Computed values

With ωB97M-V//ωB97X-D3(BJ), we obtain for gaseous TiCl(OH)3 (name: chlorotrihydroxotitanium) a change in the cation's energy on relaxing from the neutral's geometry of -0.61 eV and a change in the anion's energy on relaxing from the neutral's geometry of -1.07 eV.
With ωB97M-V//ωB97X-D3(BJ), we obtain for gaseous FeI (name: iron monoiodide) (remark: a ground state's spin is unsure) a change in the cation's energy on relaxing from the neutral's geometry of -0.12 eV and a change in the anion's energy on relaxing from the neutral's geometry of -0.05 eV.
With ωB97M-V//ωB97X-D3(BJ), we obtain for gaseous AlMe (name: methylaluminium) a change in the cation's energy on relaxing from the neutral's geometry of -0.06 eV.
Calculations on gaseous SbH(NHMe)2 (name: hydridobis(methylamido)antimony) with ωB97M-V//ωB97X-D3(BJ) yield a change in the cation's energy on relaxing from the neutral's geometry of -0.52 eV.
Calculations on gaseous Co(CO)2(NO)(CNMe) (name: dicarbonyl(methyl isocyanide)(nitrosyl)cobalt) with ωB97M-V//ωB97X-D3(BJ) (remark: spin-contaminated) yield a change in the cation's energy on relaxing from the neutral's geometry of -0.56 eV.
With ωB97M-V//ωB97X-D3(BJ), we obtain for gaseous ZrCpBr (name: bromo(cyclopentadienyl)zirconium) a change in the cation's energy on relaxing from the neutral's geometry of -0.03 eV.
Calculations on gaseous SiH2I2 (name: diiodosilane) with ωB97M-V//ωB97X-D3(BJ) yield a change in the cation's energy on relaxing from the neutral's geometry (the cation is rearranged) of -0.48 eV.
Calculations on gaseous TaCl4(OCH2CF3) (name: tetrachloro(2,2,2-trifluoroethoxo)tantalum) with ωB97M-V//ωB97X-D3(BJ) yield a change in the cation's energy on relaxing from the neutral's geometry (the cation is rearranged) of -1.15 eV and a change in the anion's energy on relaxing from the neutral's geometry of -0.83 eV.